crystal, space group, case, method, remark, cell spin magnetic moment [μB], maximum atom-resolved spin moment [μB]
wurtzite magnesium telluride, -, "Sb_Te, 1 in every 18 substituted", LDA, -, 1, 0.470
InGa4Sb5, Cm, "neutral Ga-on-Sb antisite (site 5 of 5), 30-atom cell", PBEsol, doubtful, 0.329, 0.029